NdPdSb₂ (P4/nmm, no. 129)
functional: r²SCAN
number of electrons in occupied 5p states per Sb atom: 3.4
occupied Sb 5p band center relative to the Fermi level: -2.94 eV

Sr2V3O8 (C2/m)
functional: r²SCAN+U
average QTAIM charge of Sr: 1.65 e
average QTAIM charge of V: 2.19 e
average QTAIM charge of O: -1.23 e

C14H12Br2HgN2O4 (C2/c)
functional: r²SCAN+rVV10
number of electrons in occupied 2p states per C atom: 2.6
band center ε_2p − E_VBM of occupied C states: -4.90 eV
number of electrons in occupied 2p states per O atom: 4.4
band center ε_2p − E_VBM of occupied O states: -3.46 eV
number of electrons in occupied 4p states per Br atom: 5.6
band center ε_4p − E_VBM of occupied Br states: -0.81 eV

wurtzite-derived N₃PZn₂
functional: r²SCAN
VB1–VB2 splitting: 0.61 eV

AlGa₂Rh₄Y (R3̄m, no. 166)
functional: r²SCAN
resistivity–mean free path product along the worst axis: 44.5 ×10⁻¹⁶ Ω m²

Mg₂Pt₃Si₅ (Cmc2₁, no. 36)
functional: r²SCAN
interband ε_2 at 3 eV: 15
interband ε_2 at 5 eV: 8.9

CrCuAu6 (P4/mmm)
functional: r²SCAN
optical absorption per unit volume of a small spherical particle in water between 400 and 700 nm: 24 μm²/μm³
optical absorption per unit volume of a small spherical particle in water between 700 and 1350 nm: 3.1 μm²/μm³

B₄MnTi (P6/mmm, no. 191)
functional: r²SCAN
largest sphere-integrated spin magnetisation: 2.81 μB

Rb₄S₄Si (P4₂/nmc, no. 137)
functional: r²SCAN+rVV10
mean Rb Bader volume: 29.4 Å^3
mean Si Bader volume: 5.7 Å^3
mean S Bader volume: 38.5 Å^3

SrGa4Sn4 (P42/nmc)
functional: r²SCAN
number of electrons in occupied 4s states per Ga atom: 1.2
occupied Ga 4s band center relative to the Fermi level: -6.06 eV
number of electrons in occupied 4p states per Ga atom: 2.1
occupied Ga 4p band center relative to the Fermi level: -3.82 eV
number of electrons in occupied 5s states per Sn atom: 1.6
occupied Sn 5s band center relative to the Fermi level: -6.56 eV

LaNpF6 (Amm2)
functional: r²SCAN+U
number of electrons in occupied 5f states per Np atom: 4.2
band center ε_5f − E_VBM of occupied Np states: -0.25 eV
number of electrons in occupied 2p states per F atom: 5.5
band center ε_2p − E_VBM of occupied F states: -5.83 eV

Mg₃Pd₂Zn₄ (C2/m, no. 12)
functional: r²SCAN
number of electrons in occupied 4d states per Pd atom: 9.6
occupied Pd 4d band center relative to the Fermi level: -3.45 eV
number of electrons in occupied 3d states per Zn atom: 10
occupied Zn 3d band center relative to the Fermi level: -7.55 eV

InPt₅Sc₆ (Cmmm, no. 65)
functional: r²SCAN
nearest-neighbour Sc–Pt distance: 2.74 Å
nearest-neighbour Sc–In distance: 2.94 Å

Si₁₀TiW₄ (I4/mmm, no. 139)
functional: r²SCAN
number of electrons in occupied 3d states per Ti atom: 3.2
occupied Ti 3d band center relative to the Fermi level: -1.80 eV
number of electrons in occupied 5d states per W atom: 5.4
occupied W 5d band center relative to the Fermi level: -3.23 eV
number of electrons in occupied 3p states per Si atom: 2.7
occupied Si 3p band center relative to the Fermi level: -4.76 eV

InSb₂Ti₅ (I4/mcm, no. 140)
functional: r²SCAN
Re(ε) at 633 nm: 1.2
ε_2 at 633 nm: 15

Al₃Au₂Mg₂ (C2/m, no. 12)
functional: r²SCAN
wavelength of the reflectance dip: 520 nm
reflectance at the local minimum of the reflection spectrum: 61 %